{"formula": "gaseous CHClBr", "case": "name: bromochloromethyl radical", "xc": "G0W0@ωB97X-D3(BJ)//ωB97X-D3(BJ)", "remark": "not checked against measurements", "binding energy of occupied level 1 (counted from the highest, with levels of like energy grouped) [eV]": 8.6, "binding energy of occupied level 2 (counted from the highest, with levels of like energy grouped) [eV]": 11.3, "binding energy of occupied level 3 (counted from the highest, with levels of like energy grouped) [eV]": 11.9, "binding energy of occupied level 4 (counted from the highest, with levels of like energy grouped) [eV]": 12.1, "binding energy of occupied level 5 (counted from the highest, with levels of like energy grouped) [eV]": 13.2, "binding energy of occupied level 6 (counted from the highest, with levels of like energy grouped) [eV]": 14.3}
{"formula": "adsorbate-free Ru (0001) facet", "case": "N atom (bonded to H, C and Si; one of 2 alike) of intact adsorbed SiH2(NHtBu)2, coverage 0.63 per nm²", "xc": "r²SCAN ΔSCF on r²SCAN+rVV10 geometries", "remark": "its lab check passed, but had no case like this; at best metastable, as a reacted form is lower", "core-level N 1s binding energy (from the Fermi level, calibrated to one measured line) [eV]": 397.88}
{"formula": "bixbyite diindium trioxide", "sg": "Ia-3", "case": "nitrogen–titanium defect pair (N_O–Ti_In), charge +2, C1 symmetry", "xc": "RPBE at r²SCAN's lattice", "bond length N-O (at the defect) [Å]": 1.508}
{"formula": "amorphous In-Ga-Zn oxide (In:Ga:Zn = 2:1:3)", "case": "Ga atom (neighbours O at 1.82, 1.84, 1.86 and 1.89 Å; nearest metal Zn at 2.94 Å), defect-free, quenched sample 3", "xc": "r²SCAN ΔSCF", "remark": "not checked against measurements; a learned potential made the glass", "core-level Ga 2p binding-energy shift (relative to its element's mean in the defect-free film) [eV]": 0.32}
{"formula": "Pca2₁ Hf0.5Zr0.5O2:N (3.12% anion-site substitution, 1.56% of O sites vacant for charge compensation)", "case": "(111) film at 0% biaxial strain, one quasi-random Hf16Zr16O61N2 cell, lowest unconstrained path found for polarization reversal in 32 formula units", "xc": "HSE06 on r²SCAN+rVV10 geometries", "theoretical band gap (at the transition state) [eV]": 4.89}
{"formula": "amorphous indium-gallium oxide (1:1 In:Ga)", "case": "O atom (bonded to 3 Ga; 2.60 Å from the defect) at interstitial H (charge -1; as a hydroxyl; nearest metals In at 2.4 Å, Ga at 2.4 Å, Ga at 2.5 Å, Ga at 2.8 Å and Ga at 3.1 Å)", "xc": "r2SCAN meta-GGA", "remark": "not checked against measurements; a learned potential made the glass; it may ionize in a larger cell; metals trap two of the electrons, and in HSE06 such forms are almost never as stable as charge +1; without the cell's charged background, about 0.2 eV higher per unit of positive charge; with the core hole its sign may differ", "initial-state O 1s binding-energy shift (relative to its element's mean in the defect-free film) [eV]": 0.40, "initial-state O 1s binding-energy shift (relative to the same atom without the defect) [eV]": -0.68}
{"formula": "fluorinated (-111) surface of monoclinic HfO2 with 18.3 F atoms per nm²", "case": "C atom (bonded to H, 2 C and Zr; one of 5 alike) of intact adsorbed ZrCp(NMe2)3, coverage 0.76 per nm²", "xc": "HSE06 ΔSCF on r²SCAN+rVV10 geometries", "remark": "not checked against measurements; the surface is metastable, as it has a lower form; partly dissociated, with a bond stretched by over 18%; a bond of the surface opens", "core-level C 1s binding-energy shift (relative to C bonded to H, 2 C and Zr in gaseous ZrCp(NMe2)3) [eV]": 1.31}
{"formula": "diamond cubic elemental silicon", "sg": "Fd-3m", "case": "gold–chromium defect pair (Au_Si–Cr_i), net spin 3 μB at charge 0 and 4 μB at charge -1", "xc": "DD-r²SCAN", "remark": "such values missed their lab check", "emission width at 0 K (hole capture at charge -1) [eV]": 0.10}
{"formula": "wurtzite gallium mononitride", "case": "sodium-on-gallium substitution, charge 0, Cs but nearly C3v symmetry, atom: the defect's Na, with 4 N as neighbours", "xc": "r2SCAN meta-GGA", "remark": "a nearby empty level may soften the modes too much", "on-site force constant (stiffest axis, with all other atoms held) [eV/Å²]": 7.81, "on-site force constant (middle axis, with all other atoms held) [eV/Å²]": 6.83, "on-site force constant (softest axis, with all other atoms held) [eV/Å²]": 6.64}
{"formula": "CH3NCHC(CH2)O_ad → CH3NCH_ad + CH2CO_ad on NiSi(010) (Ni/Si-term., b < a < c)", "xc": "harmonic transition-state theory on rev-vdW-DF2", "remark": "this method missed its lab check on barriers", "log10 of the forward rate constant in s⁻¹ (200 °C)": 0.1, "log10 of the forward rate constant in s⁻¹ (300 °C)": 2.4, "log10 of the forward rate constant in s⁻¹ (400 °C)": 4.0, "log10 of the backward rate constant in s⁻¹ (300 °C, per site at unit coverages)": 1.5}
{"formula": "the gas-phase oxidative addition Rh(acac) + H2S → RhH(acac)(SH)", "case": "acac: acetylacetonate", "xc": "transition-state theory with Eckart tunneling on ωB97M-V//ωB97X-D3(BJ)", "remark": "this method missed its lab check on rates; in ωB97M-V at 300 °C it's limited by collisions, so only an upper bound; a ground state's spin is unsure; needs a change of spin, so may be far slower; overstated, as the saddle lies below the reactants; may be far slower at low pressure", "log10 of the reaction probability per collision (100 °C, singlet path, high-pressure limit)": 0.0, "log10 of the reaction probability per collision (200 °C, singlet path, high-pressure limit)": 0.0, "log10 of the reaction probability per collision (300 °C, singlet path, high-pressure limit)": 0.0, "log10 of the reaction probability per collision (400 °C, singlet path, high-pressure limit)": 0.0}
{"formula": "the aqueous equilibrium [WO(OH)3(H2O)2] + C2H4O2 ⇌ [WO(C2H3O2)(OH)2(H2O)2] + H2O", "case": "ligand, in any protonation state: acetate", "xc": "PBE0-D3(BJ)/SMD//B3LYP-D4 with 12 explicit outer waters", "remark": "not checked against measurements, and ωB97M-V/SMD's mean absolute error on binding constants is 2.5 log units", "log10 of the equilibrium constant at 25 °C": 2.8}
{"formula": "intermetallic Pd2Al3", "sg": "P-3m1", "case": "free-standing 2.06 nm thick (0001) film, 20 atomic layers, both faces Al-terminated and cut 1.02 Å above the next Pd layer", "xc": "r2SCAN meta-GGA", "remark": "this method missed its lab check on elements' work functions", "work function [eV]": 4.36}
{"formula": "2H-aluminium nitride", "case": "tantalum-on-aluminum substitution, charge -1, spin 3/2, about Cs symmetry, nucleus: Ta with 5 N at 2.08 to 2.79 Å, part of the defect and with the most spin", "xc": "HSE06 hybrid DFT", "remark": "sensitive to the k-mesh", "net spin on the atom (in its Voronoi cell) [electrons]": 1.649, "net s spin on the atom (in its PAW sphere) [electrons]": 0.290, "net p spin on the atom (in its PAW sphere) [electrons]": 0.011, "net d spin on the atom (in its PAW sphere) [electrons]": 1.375, "net f spin on the atom (in its PAW sphere) [electrons]": 0.004}
{"formula": "2H-MoTe2 (P63/mmc) containing 1.6×10²¹ cm⁻³ substitutional Sb_Te defects (6.25% of Te sites)", "case": "bulk layered crystal, periodic array of neutral dopants, at the undoped r2SCAN+rVV10 lattice, no spin-orbit coupling", "xc": "TASK on r²SCAN+rVV10 geometries", "remark": "not checked against measurements; the band is ill-defined at some k-points", "spectral weight kept by the unfolded band (at the Fermi surface) [%]": 56, "share of the band on Sb (at the Fermi surface) [%]": 7.8, "share of the band on the replaced atom before doping (at the Fermi surface) [%]": 1.2}
{"formula": "Si dangling bond back-bonded to three Si atoms near the Al2O3/Si(001) interface", "case": "0.9 Å into the Si from interface 1, the upper (001) face of Si against Al2O3, total charge 0, reaction: Si• + H2 → Si-H + H", "xc": "HISS", "remark": "one path at one site in one model; the bonds that change differ from those named; the same calculation in HSE06 missed its lab check", "reaction energy from separated reactants to separated products [eV]": 1.28}
{"formula": "the intermediate in the aqueous cleavage of the Sn-O bond of Sn(CH3)2(OH)-OSn(OH)2CH3 (a cluster model of a tin-oxo resist) by F⁻", "case": "3 further explicit waters, etchant at 1 mol/L, a path on which the metal first binds the new group; at this point: with the bond whole and a new group other than water on the metal", "xc": "B3LYP-D4/C-PCM", "Sn-O distance (bond to the leaving group) [Å]": 2.280, "Sn-F distance (new bond) [Å]": 2.112, "angle between the new bond and the bond to the leaving group [degrees]": 172}
{"formula": "surface-hydroxylated m-ZrO2(-111) (4.5 OH_br/nm²)", "case": "N atom (in C11H24HfN3; bonded to 2 C and Hf; N-C 1.44 to 1.45 Å, N-Hf 2.04 Å) of reacted HfCp(NMe2)3 (turned into C11H24HfN3 (with H from the slab, on O)), coverage 0.75 per nm²", "xc": "r²SCAN ΔSCF on r²SCAN+rVV10 geometries", "remark": "not checked against measurements; other products may be lower", "core-level N 1s binding-energy shift (relative to N bonded to 2 C and Hf in gaseous HfCp(NMe2)3, a mean over 3 such atoms) [eV]": -0.44, "initial-state part of the N 1s shift (relative to N bonded to 2 C and Hf in gaseous HfCp(NMe2)3, a mean over 3 such atoms) [eV]": 0.46, "final-state (screening) part of the N 1s shift (relative to N bonded to 2 C and Hf in gaseous HfCp(NMe2)3, a mean over 3 such atoms) [eV]": -0.90}
{"formula": "isomerization of adsorbed cyclo[C(CH3)N(CH3)SiN(CH3)] to adsorbed SiN(C(CH3)(NCH3))(CH3) on the (0001) facet of Co", "xc": "optB88-vdW//rev-vdW-DF2", "remark": "the same calculation in rev-vdW-DF2 missed its lab check", "activation barrier from the adsorbed reactant [eV]": 0.35}
{"formula": "α-cristobalite SiO2(101) with a surface NH2 density of 4.9 nm⁻²", "case": "C atom (in CHO; bonded to H and O, and to N of the surface) of reacted CO (turned into CH2NO (with NH2 from the slab, on Si)), coverage 0.61 per nm²", "xc": "PBEsol ΔSCF on r²SCAN+rVV10 geometries", "remark": "not checked against measurements; one of several forms of this termination; the surface is metastable, as it has a lower form; other products may be lower; less sure, as electrons probably drifted into a level that the hole pulls down", "core-level C 1s binding-energy shift (relative to C bonded to O in gaseous CO) [eV]": -4.15}
{"formula": "Ga2O3 (amorphous)", "case": "Ga atom (with a share of the trapped electrons; neighbours O at 1.89, 2.02, 2.10 and 2.10 Å; nearest metal Ga at 2.54 Å; 1.51 Å from the defect) at an O vacancy holding one H (charge -1; as H on metal; the missing O was bonded to 3 Ga; nearest metals Ga at 1.4 Å, Ga at 1.5 Å, Ga at 2.6 Å, Ga at 2.8 Å and Ga at 3.4 Å)", "xc": "LAK ΔSCF on r²SCAN geometries", "remark": "not checked against measurements; a learned potential made the glass; the structure isn't a minimum in HSE06; metals trap two of the electrons; without the cell's charged background, about 0.2 eV higher per unit of positive charge", "core-level Ga 2p binding-energy shift (relative to its element's mean in the defect-free film) [eV]": -0.50}
{"formula": "In_Hf point defect close to the interface of amorphous HfO2 on amorphous In3GaZn2O8", "case": "2.1 Å into the amorphous HfO2 from interface 2, at a site bonded to 7 O", "xc": "HSE06 hybrid DFT", "remark": "one site in one model; this method missed its lab check", "isotropic O-17 hyperfine coupling of the atom with the most spin (charge state 0) [MHz]": -48.0}
{"formula": "amorphous 3:1:1 indium-gallium-zinc oxide", "case": "Zn atom (with a share of the trapped electrons; neighbours O at 1.97, 2.00 and 2.04 Å; nearest metal In at 2.56 Å; 4.96 Å from the defect) at interstitial H (charge -1; as a hydroxyl; nearest metals Zn at 2.6 Å, In at 2.9 Å, In at 2.9 Å, Ga at 3.0 Å and In at 3.1 Å)", "xc": "r2SCAN meta-GGA", "remark": "not checked against measurements; a learned potential made the glass; it may ionize in a larger cell; metals trap two of the electrons, and in HSE06 such forms are almost never as stable as charge +1; without the cell's charged background, about 0.2 eV higher per unit of positive charge; with the core hole its sign may differ", "initial-state Zn 1s binding-energy shift (relative to its element's mean in the defect-free film) [eV]": 0.70, "initial-state Zn 1s binding-energy shift (relative to the same atom without the defect) [eV]": 0.47}
{"formula": "amorphous 4:1:1 indium-gallium-zinc oxide", "case": "In atom (bonded to 6 O; 2.66 Å from the defect) at an O vacancy holding one H (charge -1; as H on metal; the missing O was bonded to 4 In; nearest metals In at 1.6 Å, In at 2.0 Å, In at 2.3 Å, In at 2.7 Å and In at 3.8 Å)", "xc": "HSE06 on r²SCAN geometries", "remark": "such values missed their lab check, which had only other elements; a learned potential made the glass; it may ionize in a larger cell; metals trap two of the electrons, and in HSE06 such forms are almost never as stable as charge +1", "quadrupole coupling C_Q of ¹¹⁵In [MHz]": -180}